First-principles data

N3NbTaTi (Pmm2) by GGA-PBEsol → near-Fermi-level density of states (DOS, window half-width ≈ 0.4 eV) 0.433 states/eV per atom
Mg4O7Zn3 (C2/m) by MACE-MPA-0 (machine-learned potential) → bulk modulus B 161 GPa
(010) silicon dioxide surface (Pna2_1), 17.8 Å film by GGA-PBE → surface energy 1.87 J m-2; vs expt.: SiO2 (amorphous): mean surface energy = 0.259 J/m² (296 K, surface in air, HF solution calorimetry)
Al2GaInN4 (P-42m), neutral In monovacancy, 32-atom cell, from the pure elements by GGA-PBE → defect formation enthalpy ΔHf 5.38 eV
titanium orthosilicate (P2) by rigid-ion Morse (force field) → V/N 15.5 Å3/atom
YSc2In2N5 (Imm2), (010) surface, 9.2 Å film by GGA-PBE → IP 3.71 eV
SeTeW, neutral W-on-Te antisite in a sheet, under +1.2% of biaxial strain in its plane, 36-atom cell by LDA (remark: doubtful) → WF 4.76 eV
(110) ordered Sc0.5Al0.5N surface (P4/mmm), 10.7 Å film by r²SCAN → surface energy 1.11 J m-2